First-principles data

According to r²SCAN+rVV10, Cl6 Na1 Sr1 Tl1 (P3̄1c, No. 163) has a DOS effective mass m_d* of the conduction band of 1.2 m_e, an effective density of states in the conduction band at 300 K of 3.2e+19 cm^-3, a gap to the next-higher conduction band of 0.17 eV, a hole effective mass m_p* of 4.2 m_e, a hole DOS mass m_dh of 8.3 m_e and a valence band effective density of states N_v at 300 K of 6e+20 cm^-3.
According to DFT-r2SCAN, Y5Co2Si (I4/mcm) has a mean Y Bader volume of 19.2 Å3, a mean Co Bader volume of 27.3 Å3 and a mean Si Bader volume of 38.1 Å3.
According to DFT-HSE06, C₉H₁₄ClNO₄S₂ (P1̄, No. 2) has a calculated VBM–CBM gap of 4.8 eV.
At the r²SCAN+U+rVV10 level, F3 Mo1 O1 (Cm, No. 8) shows a number of 4d electrons per molybdenum atom in filled states of 3.3, a band center ε_4d − E_VBM of occupied Mo states of -5.27 eV, a number of 2p electrons per oxygen atom in filled states of 4.6, a band center ε_2p − E_VBM of occupied O states of -4.56 eV, a number of 2p electrons per fluorine atom in filled states of 5.5 and a band center ε_2p − E_VBM of occupied F states of -4.53 eV.
At the r²SCAN+rVV10 level, Hf1 Pu2 Rb3 Te6 (C2/m, No. 12) shows a spin polarisation of the current of 100 %.
At the r²SCAN shifted to the HSE06 gap level, Li1 O12 P4 Rh1 (C2/c, No. 15) shows a lowest photon energy with direct absorption coefficient α_dir ≥ 1 μm⁻¹ of 3.93 eV, a calculated absorption threshold measured from the band-gap energy of 0.12 eV, a lowest photon energy with direct absorption coefficient α_dir ≥ 10 μm⁻¹ of 5.83 eV, a direct-transition absorption coefficient α(589 nm) of 0.00 per μm and a photovoltaic efficiency limit of a 0.5 μm film from direct optical transitions of 0.1 %.
At the DFT-r2SCAN level, Al2 Ga4 Sr3 (P6̄m2, No. 187) shows a CIELAB lightness of 69, a CIELAB red-green coordinate a* of 16, a b* (CIELAB color) of 1 and a CIE 1976 a,b chroma of 16.
At the r²SCAN shifted to the HSE06 gap level, SrCaZn2As3 (C2/m) shows a calculated absorption threshold measured from the band-gap energy of 0.50 eV, a lowest photon energy with direct absorption coefficient α_dir ≥ 10 μm⁻¹ of 1.86 eV, a direct-transition absorption coefficient α(589 nm) of 15 per μm and a photovoltaic efficiency limit of a 0.5 μm film from direct optical transitions of 20.1 %.
At the DFT-r2SCAN level, Ga4 In2 Mg1 (Cmmm, No. 65) shows an interband ε_2 at 3 eV of 7.9 and an interband ε_2 at 5 eV of 1.4.
According to r²SCAN+rVV10, C₁₆H₁₄Ag₂CuN₆ (C2/c, No. 15) has a calculated min. direct gap of 1.22 eV.
According to DFT-r2SCAN, Fe1 Np1 Rh2 (P4/mmm, No. 123) has a mean Np Bader volume of 17.3 Å3, a mean Fe Bader volume of 12.2 Å3 and a mean Rh Bader volume of 17.4 Å3.
At the DFT-r2SCAN level, MgTiAl2 (P4/mmm) shows an incompressibility of 88 GPa.